{"formula": "K2ZnTe2", "sg": "Ibam", "xc": "r²SCAN+rVV10", "remark": "without LO-TO splitting", "highest phonon wavenumber at q = 0 (without LO–TO splitting) [1/cm]": 190}